Computed values

orthorhombic CaZnSSe (Pmm2, orthorhombic) | LDA | minimum optical phonon frequency ω_min at the Γ point (imaginary modes negative): 57.63 1/cm